ZnIn4P4S (R3m), at 300 K
functional: r²SCAN+rVV10
a-axis κph within one 100 nm crystallite: 5.7 W/(m K)
lattice thermal conductivity along the b axis within a single 100 nm grain: 5.7 W/(m K)
κL along c in a single 100 nm grain: 3.6 W/(m K)

silver cadmium tin telluride Ag₂CdSnTe₄ (I4̄2m), absolute temperature 300 K
functional: r²SCAN+rVV10
a-axis κph within one 100 nm crystallite: 0.76 W/(m K)
lattice thermal conductivity along the b axis within a single 100 nm grain: 0.76 W/(m K)
κL along c in a single 100 nm grain: 0.56 W/(m K)

Co2Ge (Pnma), at 600 K
functional: r2SCAN
remark: metallic, and in good metals electrons carry most of the heat; the lattice part leaves out scattering by electrons, so may be too high
a-axis κph within one 100 nm crystallite: 1.6 W/(m K)
lattice thermal conductivity along the b axis within a single 100 nm grain: 2.5 W/(m K)
κL along c in a single 100 nm grain: 2.1 W/(m K)

IrSiTe (P21/c), at 300 K
functional: r2SCAN
a-axis κph within one 100 nm crystallite: 9.8 W/(m K)
lattice thermal conductivity along the b axis within a single 100 nm grain: 13 W/(m K)
κL along c in a single 100 nm grain: 11 W/(m K)

Li₂Sn(OH)₆·2H₂O (P2₁/c), absolute temperature 300 K
functional: r²SCAN+rVV10
a-axis κph within one 100 nm crystallite: 5.2 W/(m K)
lattice thermal conductivity along the b axis within a single 100 nm grain: 2.6 W/(m K)
κL along c in a single 100 nm grain: 4.7 W/(m K)

SrCaZnSbP (Cmc2₁), absolute temperature 300 K
functional: r²SCAN+rVV10
a-axis κph within one 100 nm crystallite: 2.0 W/(m K)
lattice thermal conductivity along the b axis within a single 100 nm grain: 0.78 W/(m K)
κL along c in a single 100 nm grain: 1.1 W/(m K)

copper molybdenum selenide Cu₂MoSe₄ (I4̄2m), absolute temperature 300 K
functional: r²SCAN+rVV10
a-axis κph within one 100 nm crystallite: 4.4 W/(m K)
lattice thermal conductivity along the b axis within a single 100 nm grain: 4.4 W/(m K)
κL along c in a single 100 nm grain: 0.73 W/(m K)

thallium praseodymium telluride TlPrTe₂ (R3̄m), absolute temperature 300 K
functional: r²SCAN+rVV10
a-axis κph within one 100 nm crystallite: 1.0 W/(m K)
lattice thermal conductivity along the b axis within a single 100 nm grain: 1.0 W/(m K)
κL along c in a single 100 nm grain: 0.74 W/(m K)